{"formula": "amorphous oxide of In and Ga in the atomic ratio 1:2", "case": "Ga atom (bonded to 5 O; 3.54 Å from the defect) at an O vacancy (charge +2; the missing O was bonded to 1 In and 2 Ga; nearest metals In at 1.9 Å, Ga at 2.0 Å, Ga at 2.1 Å, In at 3.3 Å and In at 3.4 Å)", "xc": "DFT-r2SCAN", "remark": "not checked against measurements; a learned potential made the glass; includes a lasting rearrangement of the glass; without the cell's charged background, about 0.2 eV higher per unit of positive charge; with the core hole its sign may differ", "initial-state gallium 1s core-electron binding energy minus its mean value in the film without defects [eV]": -0.29, "initial-state Ga 1s core-level shift (CLS) from the same atom's binding energy in the pristine structure [eV]": 0.02}